First-principles data

| Compound | Symmetry | System | Functional | Remark | ⁹¹Zr quadrupole coupling constant C_Q [MHz] | Integrated spin magnetization in the atom's Voronoi volume [electrons] |
|---|---|---|---|---|---|---|
| baddeleyite (zirconia) | - | Be at the Zr position, charge -1, spin 1/2, about C1 symmetry, nucleus: Zr with 7 O at 2.05 to 2.21 Å, 2.2 Å from the atom with the most spin | DD-PBE0 on HSE06 geometries | this charge is never the stable one | -29.9 | -0.015 |
| HZO | Pc | defect pair of C at the O position and Sr at the Hf position, polar orthorhombic phase, Hf and Zr in alternate (001) planes, charge +1, spin 1/2, on the O site with 2 Hf and 2 Zr at a mean 2.19 Å, about C1 symmetry, nucleus: Zr with 6 O at 2.03 to 2.31 Å and 1 C at 2.28 Å, 2.28 Å from the atom with the most spin | PBEsol on HSE06 geometries | this charge is never the stable one | 62.7 | 0.097 |